First-principles data

* a-HfO<sub>2</sub> with an OH site density of 6.7 sites/nm², reaction O-H* + Hf(NMe2)4 → O-Hf(NMe2)3* + HNMe2 (Hf(NMe2)4 = tetrakis(dimethylamido)hafnium) at a full inhibitor layer of pinacolborane (bound by HBpin + H* → BC6H12O2* + H2; 3.3 per nm²), less one molecule per cell,, 1.19 nm² cell, gas at 10 Pa: transition-state theory on HSE06-D3(BJ)//r²SCAN+rVV10 (remark: not checked against measurements; a surface atom is drawn up, over an unknown barrier; an unconfirmed saddle; one patch of a glass that a learned potential made; with estimated vibrations) log10 of the rate constant of the reaction from the adsorbed state in s⁻¹ (250 °C) -19.5
* a-SiO<sub>2</sub> with an OH site density of 4.1 sites/nm², reaction O-H* + MoO2Cl2 → O-MoO2Cl* + HCl at a full inhibitor layer of phenylphosphonic acid (bound by PhPO3H2 + OH* → PC6H6O3* + H2O; 3.4 per nm²), less one molecule per cell,, 1.45 nm² cell: ωB97M-V//r²SCAN+rVV10 (remark: not checked against measurements; one patch of a glass that a learned potential made; the slab has a lower form) transition-state energy (relative to the separated reactants) -0.05 eV, activation barrier (from the adsorbed state) 1.43 eV, reaction energy (from the separated reactants to the adsorbed products) -0.10 eV, reaction energy (from the separated reactants to the separated products) -0.06 eV
* bare W(110), reaction HfI4 → HfI3* + I* at a full inhibitor layer of aniline (bound by aniline → C6H6N* + ½ H2; 2.7 per nm²), less one molecule per cell,, 1.48 nm² cell: optB88-vdW//r²SCAN+rVV10 (remark: not checked against measurements; other bonds change too) reaction energy (from the separated reactants to the adsorbed products) -2.88 eV
* bare TiN(100) slab, reaction Ru(tmm)(CO)3 → Ru(tmm)(CO)2* + CO* (Ru(tmm)(CO)3 = tricarbonyl(trimethylenemethane)ruthenium) at a full inhibitor layer of butanoic acid (bound by nPrCOOH → C4H7O2* + ½ H2; 5.6 per nm²), 1.78 nm² cell, gas at 10 Pa: transition-state theory on optB88-vdW//r²SCAN+rVV10 (remark: not checked against measurements; from a constrained structure, not a true saddle; with estimated vibrations) log10 of the reaction probability per collision (250 °C) -47.6
* Cu(100) surface with a c(2×2) half layer of Cl in fourfold hollows, reaction HfCl4 → HfCl4 (which only trades Cl with the surface, and is left with no bond to it), 1.01 nm² cell: rev-vdW-DF2//r²SCAN+rVV10 (remark: not checked against measurements; a product has no bond to the surface, and might desorb) reaction energy (from the separated reactants to the adsorbed products) -0.37 eV